Calculations on indium gallium oxide (InGa3O6) (space group No. 146) with DFT-LDA yield an effective mass of electrons of 0.22 m₀.

Calculations on lithium tantalum niobium oxide (Li2TaNbO6) (space group No. 146) (+3.6% [0001]/[1-100] shear strain) with GGA-PBE (remark: doubtful) yield an effective mass of electrons of 3.11 m₀.

Calculations on cesium rubidium bromide (Cs5RbBr6) (space group No. 10) with GGA-PBE yield an effective mass of electrons of 0.33 m₀.

With r2SCAN+rVV10, we obtain for Ge2Sc2O5 (space group No. 164) an effective mass of electrons of 0.61 m₀.

Calculations on sodium lanthanum tin oxide (NaLaSn2O6) (space group No. 25) with GGA-PBE yield an effective mass of electrons of 0.22 m₀.

Calculations on CsAlBrF2 (space group Imm2) with GGA-PBE yield an effective mass of electrons of 1.52 m₀.

With r²SCAN, we obtain for Pb2SnS2Se (space group No. 44) (remark: doubtful: the gap is so narrow that the bands may be inverted) an effective mass of electrons of 0.11 m₀.

With GGA-PBEsol, we obtain for Ge2ZrTiO6 (space group R3m) (remark: doubtful) an effective mass of electrons of 1.43 m₀.

With AM05, we obtain for rock salt rubidium chloride (space group No. 225) an effective mass of electrons of 0.44 m₀. When it is measured, the electron mass is 1.038 m_e (polaron mass, cyclotron resonance).

Calculations on sodium lanthanum yttrium oxide (Na2LaYO4) (space group No. 12) with GGA-PBE yield an effective mass of electrons of 0.45 m₀.

With PBE+D3(BJ), we obtain for molybdenum tungsten sulfide (MoW3S8) (space group No. 44) (remark: doubtful) an effective mass of electrons of 0.54 m₀.

Calculations on Ga2B2N3As (space group No. 187) with DFT-LDA yield an effective mass of electrons of 0.16 m₀.